Computed values

Task: estimate the HSE06 hybrid DFT result for the (001) rock-salt SrPo surface (t_film = 10.1 Å).
Answer: computed band gap 2.48 eV

Q: What does DFT (PBEsol) give for Br2 Cl4 Tl2 W1 (space group C2/m)?
A: The computed band gap is 0.00 eV.

Q: What does HSE06 hybrid DFT give for Ba2 Ge2 O1 Y2 (space group I4/mmm)?
A: The computed band gap is 0.00 eV.

Task: estimate the DFT (PBEsol) result for a (10-10) surface slab of Ca3 Ge2 In3 Rh1 (thickness ≈ 13 Å, indices referred to the ordered cell, Ba substituted for the outermost Ca).
Answer: computed band gap 0.00 eV

Q: What does r2SCAN meta-GGA give for C2 Cr4 Ge1 La2 Si3 (space group I4mm)?
A: The computed band gap is 0.00 eV.

Task: estimate the HSE06 hybrid DFT result for the (101) Cu2 Pd3 V1 surface (space group P4/mmm) (t_film = 13.2 Å).
Answer: computed band gap 0.00 eV

Q: What does HSE06 hybrid DFT give for the (101) Ga2 In1 Te4 surface (space group I-42m) (t_film = 10.9 Å)?
A: The computed band gap is 0.31 eV.

Task: estimate the HSE06 hybrid DFT result for In3GaAl2N3AsP2 (space group P1).
Answer: computed band gap 0.00 eV

Task: estimate the HISS result for the (100) Cd2 S4 Se1 Zn3 surface (space group Imm2) (t_film = 7.9 Å).
Answer: computed band gap 3.32 eV

Q: What does HSE06 hybrid DFT give for the (100) Co1 Ga1 Pt1 Ti1 surface (space group I-4m2) (t_film = 5.8 Å)?
A: The computed band gap is 0.00 eV.

Task: estimate the HSE06 hybrid DFT result for the (001) Ir1 P1 Te1 surface (space group P21/c) (t_film = 12.1 Å).
Answer: computed band gap 0.60 eV

Q: What does EV93 give for Ta2NbCo2Mo4 (space group C2/m)?
A: The computed band gap is 0.00 eV.